Computed values

[PET-OMAD-S (machine-learned potential)] V2IrRh5 intermetallic [I4/mmm]: mean atomic volume = 13.3 Å³/atom
[DFT (r2SCAN)] CsPSSe2 [Immm], +0.8% uniaxial strain along [100]: mean atomic volume = 34.3 Å³/atom
[OFR2] B1 zirconium nitride, +1.6% biaxial strain in (110), no Poisson relaxation: N(E) within ~0.2 eV of E_F = 0.343 states/eV per atom, mean magnitude of the group velocity on the Fermi surface = 9.834 10⁵ m/s, energy relative to the unstrained structure = 10.80 meV/atom, mean in-plane stress (negative in compression) = 9.225 GPa
[r²SCAN+SOC] niobium platinum nitride Nb3PtN [Pmmm]: heat of formation = -0.72 eV atom⁻¹